DFT results

crystal & space group & theory & L* & color coordinate a* & b* & C* value in CIELAB color space \\
\hline
TaSnSe$_2$ & C2 & r²SCAN & 72 & -3 & 7 & 7 \\
Sn$_2$AlPd$_4$Sr & R$\bar{3}$m & r²SCAN & 82 & -1 & 21 & 21 \\
V$_3$NbC$_2$P$_2$ & P3m1 & r²SCAN & 77 & 0.00 & 4 & 4 \\
Sc2ZrRu3 & P-3m1 & r²SCAN & 74 & -1 & 4 & 4 \\